PBEsol run on rutile-structured TiO2 with Ti-site Ge substitution (1 in 8 f.u.), (101) thin film commensurately strained to RuO2, film space group P-1 (remark: not checked against measurements) finished: total-energy difference (strained minus stress-free cell) = 10.8 meV per formula unit, average in-plane stress (tensile positive) = -3.9 GPa, in-plane epitaxial strain applied through basal lattice constant a (positive for tension) = -2.40 %, in-plane epitaxial strain applied through c (positive for tension) = 5.36 %
r2SCAN+rVV10 run on bare a-InGaZnO4, surface O atom (bonded to Ga, In and Zn; 2.5 Å below the adsorbate-free surface's top heavy atom) beside reacted ZnEt2 (split into C2H5Zn (on O) and C2H5 (on In)), 0.86 nm⁻² coverage (remark: one small patch, and a learned potential made the glass; other products may be lower) finished: d(O–Ga) = 1.89 Å, d(O–In) = 2.04 Å, d(O–Zn) = 2.09 Å
ωB97M-V//r2SCAN+rVV10 run on ZrCl4 adsorption on Si(100)-2×1 with a single H on each atom of every dimer, adsorbed as the whole molecule, 0.85 per square nanometre (remark: not checked against measurements) finished: adsorption energy, negative when adsorption is favourable = -0.59 eV
rev-vdW-DF2 run on CH3N(CH)CH2* → CH3N(CH)CH* + H* on Ir(111) finished: d(C–H) at the transition state for the bond being cleaved = 1.43 Å, ν_imag of the transition state (magnitude, slab frozen) = 626 cm-1, net charge on the adsorbate at the saddle point (Bader partitioning) = -0.01 e, zero-point energy contribution to the forward activation barrier = -0.12 eV
B2GP-PLYP-D3(BJ)//ωB97X-D3(BJ) run on the gas-phase dissociative electron attachment e⁻ + Y(EtCp)3 → Y(EtCp)2⁻ + EtCp (remark: not checked against measurements) finished: thermodynamic threshold energy at 0 K = 3.96 eV
optB88-vdW//rev-vdW-DF2 run on CHCH2CHC* → CCH2CHC* + H* on Ru(0001) (remark: the same calculation in rev-vdW-DF2 missed its lab check) finished: ETS − EIS, with the adsorbed reactant as initial state = 0.25 eV
PBE0-D3(BJ) run on gaseous Nb(SiMe3)Cl4 finished: Nb-Si bond distance, center to ligand = 2.685 Å, r_min(Nb–Cl), centre to ligand = 2.266 Å, longest center-to-ligand Nb-Cl distance = 2.308 Å, intrinsic atomic orbital charge on the central Nb = 1.08 e, Q_Bader of the central Nb = 1.93 e
transition-state theory on rev-vdW-DF2//r2SCAN+rVV10 run on amorphous Si3N4 with 4.3 NH2 and 4.3 NH per nm², HfCl4 adsorbed on a full inhibitor layer of HCOOH (bound by HCOOH + NH2* → CHO2* + NH3; 4.3 per nm²), less one molecule per cell,, 1.16 nm² cell, gas at 10 Pa (remark: not checked against measurements; one patch of a glass that a learned potential made; the slab has a lower form; with estimated vibrations) finished: log10 of the equilibrium fractional coverage by the intact molecule at 250 °C, ignoring reactions = -1.1